{"formula": "CuAuGe", "sg": "P4/nmm", "xc": "r²SCAN", "ρλ figure of merit along the worst transport axis [×10⁻¹⁶ Ω m²]": 10.1}
{"formula": "Ba4PtZn3", "sg": "Pmm2", "xc": "r²SCAN", "ρλ figure of merit along the worst transport axis [×10⁻¹⁶ Ω m²]": 70.8}
{"formula": "Sr3Au4Zn2Al2", "sg": "P-3m1", "xc": "r²SCAN", "ρλ figure of merit along the worst transport axis [×10⁻¹⁶ Ω m²]": 27.1}
{"formula": "Co3GeSb5", "sg": "P2/m", "xc": "r²SCAN", "ρλ figure of merit along the worst transport axis [×10⁻¹⁶ Ω m²]": 452, "transport spin polarization Pt [%]": 21}
{"formula": "ScTaSbO6", "sg": "P4_2nm", "xc": "r²SCAN", "ρλ figure of merit along the worst transport axis [×10⁻¹⁶ Ω m²]": 50.5}
{"formula": "La2ScIr4Si3", "sg": "P-4m2", "xc": "r²SCAN", "ρλ figure of merit along the worst transport axis [×10⁻¹⁶ Ω m²]": 25.9}
{"formula": "YNiRhGe2", "sg": "I-4m2", "xc": "r²SCAN", "ρλ figure of merit along the worst transport axis [×10⁻¹⁶ Ω m²]": 21.2}
{"formula": "ScZnSn", "sg": "P63/mmc", "xc": "r²SCAN", "ρλ figure of merit along the worst transport axis [×10⁻¹⁶ Ω m²]": 60.2}